{"compound": "bare W(110) surface", "system": "reaction MoCl5 → MoCl4* + Cl* at a full inhibitor layer of phenylphosphonic acid (bound by PhPO3H2 → PC6H6O3* + ½ H2; 2.0 per nm²), less one molecule per cell,, supercell area of 1.48 nm²", "method": "optB88-vdW//r2SCAN+rVV10", "remark": "not checked against measurements; from a constrained structure, not a true saddle", "transition-state energy referenced to the reactants at infinite separation [eV]": -5.98, "transition-state energy relative to the adsorbed state [eV]": 0.07, "TS energy on the inhibited surface relative to that on the uninhibited surface, each at its best site [eV]": 0.01}
{"compound": "pristine (100) surface of TiN", "system": "reaction Mo(CO)6 → Mo(CO)5* + CO* at a full inhibitor layer of acetic acid (bound by AcOH → C2H3O2* + ½ H2; 5.6 per nm²), supercell area of 1.78 nm²", "method": "rev-vdW-DF2//r2SCAN+rVV10", "remark": "not checked against measurements", "transition-state energy referenced to the reactants at infinite separation [eV]": 1.32, "transition-state energy relative to the adsorbed state [eV]": 1.69, "TS energy on the inhibited surface relative to that on the uninhibited surface, each at its best site [eV]": 1.89, "ΔE, separated reactants → adsorbed products [eV]": 1.07}
{"compound": "OH-terminated amorphous HfO2 (6.7 OH nm⁻²)", "system": "reaction Hf(NO3)4 → Hf(NO3)3* + NO3* at a full inhibitor layer of acetic acid (bound by AcOH + OH* → C2H3O2* + H2O; 6.7 per nm²), less one molecule per cell,, supercell area of 1.19 nm²", "method": "r2SCAN+rVV10", "remark": "not checked against measurements; an unconfirmed saddle; one patch of a glass that a learned potential made", "transition-state energy referenced to the reactants at infinite separation [eV]": 0.07, "transition-state energy relative to the adsorbed state [eV]": 1.71, "TS energy on the inhibited surface relative to that on the uninhibited surface, each at its best site [eV]": 2.35}
{"compound": "OH-terminated amorphous SiO2 (4.1 OH nm⁻²)", "system": "reaction [C6H5O]* + MoO2Cl2 → Cl* + [C6H5O]MoO2Cl at a full inhibitor layer of phenol (bound by phenol + OH* → C6H5O* + H2O; 4.1 per nm²), supercell area of 1.45 nm²", "method": "rev-vdW-DF2//r2SCAN+rVV10", "remark": "not checked against measurements; one patch of a glass that a learned potential made; the slab has a lower form", "transition-state energy referenced to the reactants at infinite separation [eV]": 1.74, "transition-state energy relative to the adsorbed state [eV]": 2.13, "ΔE, separated reactants → adsorbed products [eV]": 0.52, "reaction energy to the fully separated products, referenced to the separated reactants [eV]": 1.13}
{"compound": "bare Ru(0001) surface", "system": "reaction HfCp(NMe2)3 → Hf(C5H5)(NMe2)2* + NMe2* (HfCp(NMe2)3 = (cyclopentadienyl)tris(dimethylamido)hafnium) at a full inhibitor layer of benzenethiol (bound by PhSH → C6H5S* + ½ H2; 1.9 per nm²), supercell area of 1.57 nm²", "method": "rev-vdW-DF2//r2SCAN+rVV10", "remark": "not checked against measurements; the inhibitors move aside, over an unknown barrier", "transition-state energy referenced to the reactants at infinite separation [eV]": 1.46, "transition-state energy relative to the adsorbed state [eV]": 2.22, "TS energy on the inhibited surface relative to that on the uninhibited surface, each at its best site [eV]": 3.24, "ΔE, separated reactants → adsorbed products [eV]": 0.34}
{"compound": "bare Cu(111) surface", "system": "reaction C6H9* + H2O → BuCCH + OH* at a full inhibitor layer of 1-hexyne (bound by BuCCH → C6H9* + ½ H2; 6.1 per nm²), supercell area of 1.48 nm²", "method": "rev-vdW-DF2//r2SCAN+rVV10", "remark": "r2SCAN+rVV10 missed its lab check on layers' densities and losses", "transition-state energy referenced to the reactants at infinite separation [eV]": 0.73, "ΔE, separated reactants → adsorbed products [eV]": 0.21}